Computed values

1. Ni3In2Se2 in R-3m: TPSS theoretical bandgap 0.00 eV
2. Ca2GeSnSr4Te8 in C2/m, no. 12: HSE06 theoretical bandgap 2.20 eV
3. Hg6Mg2S5Se3 in P3m1, no. 156, biaxial ε∥ = -2.4%, (11-20) plane: WC theoretical bandgap 0.00 eV
4. GeSi3TiZr in C2, no. 5, ε = +3.6% along [001], all other strain components zero: LDA theoretical bandgap 0.00 eV